Calculated properties

Formula & Symmetry & Method & Conduction-band effective mass [m_e] \\
\hline
GdSH & P63/mmc & LDA+U+SOC & 0.21 \\